Simulation summary

gas-phase reaction Ta(NtBu)I3 → Ta(NtBu)I2 + I | r²SCAN-D4//PBE0-D3(BJ) | BDE_298 331.5 kJ/mol
MoOBr$_{2}$ adsorbed on the Mo(321) surface | rev-vdW-DF2 (remark: a pose with a barely broken bond is lower; some starts fell apart, so it may be short-lived) | shortest adsorbate-surface Mo-Mo bond length 2.46 angstrom | shortest interfacial Br–Mo bond, adsorbate Br to surface Mo 2.65 angstrom | shortest interfacial O–Mo bond, adsorbate O to surface Mo 2.10 angstrom | longest intra-adsorbate Mo-Br bond length 2.91 angstrom | Mo-O bond length of the adsorbed species 2.09 angstrom
reaction of adsorbed cyclo[C(C(CH)(CH$_{3}$))CHCHC(CH$_{3}$)(O)CHCH] with adsorbed O to adsorbed cyclo[C(C(CH)(CH$_{3}$))CCHC(CH$_{3}$)(O)CHCH] and OH on Ru(10-11) | harmonic transition-state theory on RPBE//rev-vdW-DF2 | base-10 logarithm of the per-site forward rate constant in s⁻¹ at 200 °C and unit coverages -3.2 | base-10 logarithm of the per-site forward rate constant in s⁻¹ at 300 °C and unit coverages -0.4 | base-10 logarithm of the per-site forward rate constant in s⁻¹ at 400 °C and unit coverages 1.6 | log10 of the reverse rate constant in s⁻¹ at 300 °C, per site at unit coverages 0.0
the reaction Mo(PF3)4* → Mo(PF3)3* + PF3* on Si-terminated hexagonal MoSi2(10-11) | rev-vdW-DF2 (remark: this method missed its lab check) | activation energy from the adsorbed reactant 0.55 eV
Si-terminated Mo$_{3}$Si(110) slab with one S atom substituted for Si in its uppermost atomic plane | BEEF-vdW on rescaled rev-vdW-DF2 geometries (remark: the same calculation in rev-vdW-DF2 missed its lab check on pure metals) | S_Si defect formation energy with chemical potentials from gas-phase H$_{2}$S minus H$_{2}$ for S and the elemental solid for Si -0.87 eV | E$_{seg}$ (vs. equivalent site 3.2 Å deep, negative when this site is preferred) -3.32 eV
Ca-doped, O-deficient tetragonal Hf$_{0.5}$Zr$_{0.5}$O$_{2}$ (P42/nmc) with Ca on 3.12% of cation sites and compensating vacancies on 1.56% of O sites, clamped to the polar phase's (111) plane at 0% biaxial strain, in its own lowest orientation, one quasi-random Zr16Hf15CaO63 cell | DFT (PBEsol) (remark: not checked against measurements) | orientationally averaged ε$_{∞}$ 5.32
I⁻ formation from gaseous SiFBr$_{2}$I by electron-induced ion-pair dissociation, leaving SiFBr$_{2}$⁺ | B2GP-PLYP-D3(BJ)//ωB97X-D3(BJ) (remark: not checked against measurements) | thermodynamic threshold (T = 0 K) 8.05 eV
tungstenite (tungsten disulfide) (P6$_{3}$/mmc, #194), H$_{\mathrm{i}}$ center | r²SCAN+rVV10 | closest hydrogen–sulfur distance, charge state +1 1.36 angstrom | closest hydrogen–sulfur distance, charge state 0 1.43 angstrom | closest hydrogen–sulfur distance, charge state -1 1.49 angstrom
YPtAs (P6$_{3}$/mmc, #194), r2SCAN structure | r²SCAN with spin–orbit coupling | resistivity–mean free path product for transport along a, constant-λ approximation 41.3 ×10⁻¹⁶ Ω m² | ρ₀λ product along c (constant mean free path approximation) 20.8 ×10⁻¹⁶ Ω m² | ratio λ/⟨σ⟩ of mean free path to direction-averaged conductivity (constant λ) 31.1 ×10⁻¹⁶ Ω m²
w-GaN with a 180° domain wall on (11-20), the armchair inversion boundary, at -2% biaxial strain across the polar axis | DFT (PBEsol) (remark: not checked against measurements) | DW energy 419.7 mJ/m² | areal energy barrier for rigid domain-wall motion by one step 358.5 mJ/m² | ΔP between the adjacent domains 284.2 μC/cm2
otherwise H-covered 4H-SiC(0001) with bilayer steps, reaction SiCl4(g) → SiCl3* + Cl* (dissociative adsorption; SiCl3 goes to the C atom and Cl to the Si atom) at an atom of a step's edge and the lower terrace's nearest (bare C and bare Si), 2.62 nm² cell | transition-state theory on rev-vdW-DF2//r²SCAN+rVV10 (remark: r2SCAN+rVV10 missed its lab check on barriers) | lg(r/s⁻¹) per free surface site, gas → TS, 1 Torr, 1100 °C 2.3 | lg(r/s⁻¹) per free surface site, gas → TS, 1 Torr, 1350 °C 2.2 | lg(r/s⁻¹) per free surface site, gas → TS, 1 Torr, 1600 °C 2.2
vapor-phase elimination of atomic F from RhF$_{2}$(NH$_{2}$) to give RhF(NH$_{2}$) | B2GP-PLYP-D3(BJ)//ωB97X-D3(BJ) (remark: not checked against measurements; a ground state's spin is unsure) | dissociation energy at 0 K 3.44 eV
amorphous HfO2 with 6.7 OH per nm², reaction O-H* + HfCl4 → O-HfCl3* + HCl at a full inhibitor layer of ethanol (bound by EtOH + OH* → C2H5O* + H2O; 5.9 per nm²), 1.19 nm² cell, gas at 10 Pa | transition-state theory on ωB97M-V//r²SCAN+rVV10 (remark: not checked against measurements; one patch of a glass that a learned potential made; with estimated vibrations) | log10 k$_{fwd}$ (k$_{fwd}$ in s⁻¹, adsorbed reactant) at 250 °C 0.8
gas-phase dissociative electron attachment e⁻ + C5Me5H → C5Me5 + H⁻, parent molecule: pentamethylcyclopentadiene | B2GP-PLYP-D3(BJ)//ωB97X-D3(BJ) (remark: not checked against measurements) | thermodynamic threshold (T = 0 K) 2.77 eV
Zr$_{3}$Cu$_{4}$Si$_{4}$ (Immm, #71), r2SCAN structure, axes a < b < c | PBEsol + Boltzmann transport with a constant mean free path (remark: the same calculation in r2SCAN missed its lab check) | Hall carrier density at 295 K from the absolute value of the average Hall coefficient 2.34 ×10²² cm⁻³ | ratio of Hall mobility to mean free path (in nm) at 295 K 1.47 cm2/V·s
the transition state of the gas-phase reaction RuO4 + Si(OH)2(OSiH3)2 → RuO3(OSi(OH)(OSiH3)2)(OH), singlet path; second reactant: a molecular model of a geminal silanol; surface modeled: silica | ωB97X-D3(BJ) | imaginary frequency ν‡ (absolute value) 935 cm⁻¹ | Hirshfeld charge of the first reactant fragment 0.17 e
diamond cubic Si (Fd-3m), Mn on Si's site, in its lowest form at each charge | hybrid DFT (HSE06) (remark: it may have changed its form) | thermodynamic transition level (+1/0) relative to the valence band maximum, uniaxial stress along [110] giving +1% strain, energetically preferred orientation 0.191 eV
borophosphosilicate glass with three B and two P to 14 Si (modelled as Si28B6P4O75), reaction P=O + H2O → P(OH)-OH of one molecule with one P=O bond, at one 1.45 Å bond picked as typical, with the attacked P bonded to O at 1.45, O at 1.57, O at 1.57 and O at 1.58 Å, and the double bond's O to P at 1.45 Å, the 1st of 2 such, with the molecule beside it, before it reacts | r²SCAN+rVV10 (remark: the glass is a bond-switching model; other bonds change too) | distance from the attacked P to the double bond's O 1.46 Å | distance between the attacked P and the O of the molecule 3.51 angstrom | distance between the O of the molecule and the transferred H 1.00 angstrom | distance from the double bond's O to the transferred H 1.60 Å
Si$_{0.5}$Ge$_{0.5}$(100)-(2×1), with one F on each dimer atom, etch step (*Si)2GeF2 + HF(g) → (*Si)GeF3 + *SiH (HF breaking the Ge-Si back bond; once the site has reacted with 1 F2), at a site where one Ge atom starts bonded to F at 1.72, F at 1.77, Si at 2.39, Si at 2.40 Å, 1.22 nm² cell | r²SCAN+rVV10 (remark: one random arrangement of the alloy) | change in zero-point energy from the adsorbed state to the transition state -0.14 eV | zero-point contribution to the energy of the transition state above the separated reactants -0.07 eV | change in zero-point energy on adsorption, before reaction 0.08 eV | zero-point correction to ΔE$_{r}$, infinitely separated reactants to product 0.02 eV
non-crystalline Ga-Zn oxide of metal composition Ga:Zn = 1:1, O atom (bonded to 3 Ga; 3.10 Å from the defect) at an O vacancy (charge +2; the missing O was bonded to 2 Ga and 1 Zn; nearest metals Zn at 2.7 Å, Ga at 2.7 Å, Ga at 3.1 Å, Zn at 3.7 Å and Ga at 3.8 Å) | DFT (r2SCAN) (remark: not checked against measurements; a learned potential made the glass; without the cell's charged background, about 0.2 eV higher per unit of positive charge; with the core hole its sign may differ) | O 1s binding energy shift in the initial-state approximation, relative to the O mean in the pristine film 0.13 eV | initial-state contribution to the O 1s binding energy shift, referenced to the same atom with no defect present -0.01 eV
gas-phase reaction AlH2Me → AlHMe + H | a collision-limit estimate on r²SCAN-D4//PBE0-D3(BJ) (remark: not checked against measurements) | log10(k∞,max/s⁻¹) at 200 °C -20.3 | log10(k∞,max/s⁻¹) at 300 °C -13.7 | log10(k∞,max/s⁻¹) at 400 °C -9.1
amorphous Si$_{3}$N$_{4}$ with surface densities of 4.3 NH$_{2}$ and 4.3 NH per nm², HCOOH adsorbed, 1.16 nm² cell, gas at 10 Pa | transition-state theory on r²SCAN+rVV10 (remark: not checked against measurements; one patch of a glass that a learned potential made; the slab has a lower form) | log10 θ$_{eq}$ of the intact molecule at 250 °C, neglecting reactions -3.7
gas-phase reaction SiI3N(C(CH3)(NCH3))(CH3) → SiI2N(C(CH3)(NCH3))(CH3) + I | rev-vdW-DF2//PBE0-D3(BJ) | enthalpy of reaction at 298 K 251.3 kJ/mol
wurtzite aluminum nitride, Er$_{\mathrm{Al}}$ center, neutral, 1e20 defects/cm³, 300 K, relaxation-time approximation | r²SCAN + T-matrix and Boltzmann transport (remark: this method missed its lab check) | ν at 50% cumulative κ$_{L}$ 7.1 THz | phonon MFP Λ at κ$_{cum}$/κ$_{L}$ = 50% 47 nm
single Al atom on freestanding 1H-WS$_{2}$ monolayer with two adjacent S column vacancies (four S atoms missing), at the transition state for passing through | r²SCAN+rVV10 | magnitude of z relative to the sheet midplane 3.39 angstrom | net atomic charge of Al from Bader analysis 0.96 e | Al magnetic moment (Hirshfeld) 0.02 μ_B | total spin moment of the cell 1 μ_B | shortest Al-S distance 2.47 angstrom | deformation energy, E$_{def}$, of the 2D sheet 1.04 eV
TiSi (Pnma), randomly placed Si vacancies, 12.0 per 100 lattice sites, or 24% of the Si sites | r²SCAN on PBEsol geometries (remark: the lattice partly rebuilt itself on relaxing; a cell changed shape, which a film might not allow; not fully relaxed) | N(E$_{F}$) 0.76 states/(eV atom)
Nb4CoSi (P4/mcc), r2SCAN structure | DFT (PBEsol) | resistivity–mean free path product for transport along a, constant-λ approximation 18.1 ×10⁻¹⁶ Ω m² | ρ₀λ product along c (constant mean free path approximation) 12.3 ×10⁻¹⁶ Ω m² | ratio λ/⟨σ⟩ of mean free path to direction-averaged conductivity (constant λ) 15.7 ×10⁻¹⁶ Ω m²
a-In–Ga–Zn–O with cation ratio In:Ga:Zn = 3:1:2, O atom (bonded to 3 In and 1 Zn; 3.35 Å from the defect) (the higher in coupling of 2 such) at interstitial H (charge -1; as a hydroxyl; nearest metals Zn at 2.4 Å, Zn at 2.4 Å, Zn at 2.5 Å, In at 2.8 Å and In at 2.9 Å) | LAK on r²SCAN geometries (remark: such values missed their lab check; a learned potential made the glass; metals trap two of the electrons, and in HSE06 such forms are almost never as stable as charge +1) | nuclear quadrupole coupling constant C_Q of ¹⁷O 1.55 MHz
amorphous Ga-Zn oxide (Ga:Zn = 5:1), metal with a share of the trapped electrons at interstitial H (charge -1; with two electrons trapped on metals) | LAK ΔSCF on r²SCAN geometries (remark: not checked against measurements; a learned potential made the glass; without the cell's charged background, about 0.2 eV higher per unit of positive charge; some sites may ionize in a larger cell; some sites include a lasting rearrangement of the glass; most sites are probably less stable than at charge +1) | avg. ΔBE(Ga 2p) (12 Ga sites, vs. mean Ga BE of the defect-free film) -0.58 eV | Ga 2p XPS binding-energy shift from the element's average in the defect-free film (lowest of 12 sites occupied by Ga) -1.06 eV | XPS binding-energy shift of Ga 2p from the gallium average in the defect-free film (highest value among 12 sites where the probed atom is Ga) 0.08 eV
an isolated pair of neutral As and Nb atoms, lowest electronic state found, the interaction energy over the bare nuclei's repulsion | scalar-relativistic r²SCAN (remark: not checked against measurements) | screening function at an interatomic distance of 0.3 Å 0.132 | screening function at an interatomic distance of 0.35 Å 0.104 | screening function at an interatomic distance of 0.4 Å 0.0819 | screening function at an interatomic distance of 0.45 Å 0.0663 | screening function at an interatomic distance of 0.5 Å 0.0545 | screening function at an interatomic distance of 0.6 Å 0.0346
gas-phase dissociative electron attachment e⁻ + Rh(hfac)(cod) → Rh(cod) + hfac⁻, cod: 1,5-cyclooctadiene, hfac: hexafluoroacetylacetonato | r²SCAN-D4//ωB97X-D3(BJ) (remark: not checked against measurements) | thermodynamic threshold (T = 0 K) 0.82 eV
Ta$_{2}$Si (ditantalum silicide) (I4/mcm, #140), r2SCAN structure | DFT (r2SCAN) | resistivity–mean free path product for transport along a, constant-λ approximation 18.1 ×10⁻¹⁶ Ω m² | ρ₀λ product along c (constant mean free path approximation) 14.3 ×10⁻¹⁶ Ω m² | ratio λ/⟨σ⟩ of mean free path to direction-averaged conductivity (constant λ) 16.6 ×10⁻¹⁶ Ω m²